Simulation summary

The band of the Si-P stretch of PH2 bonded to Si (mixed with the motion of the slab's own bonds; one mode per cell) at the reacting site after the step PH3(g) → PH2* + H* (at an adatom and the nearest rest atom (bare Si and bare Si)) on clean Si(111)-2×2 with adatoms (1.5 nm² cell) was studied in DFT-PBEsol (remark: the product may have lower forms), where its average bond length for the stretching mode equals 2.271 angstrom. Within DFT-PBEsol, the band of the Si-O stretch of O bonded to Hf and Si (mixed with the Hf-O stretch of O bonded to Hf and Si; one mode per cell) at the reacting site before the step Hf-O-H* + ZrCl4 → Hf-O-ZrCl3* + HCl (earlier: HfCl4 binds at O-H and loses Cl as HCl, then H2O replaces the grafted group's Cl with OH, releasing HCl (three times)) on alpha-cristobalite SiO2 (101) surface carrying 4.9 × 10¹⁴ single silanols/cm² (cell covering 1.6 square nanometres) is found to have an average bond length for the stretching mode of 1.619 angstrom.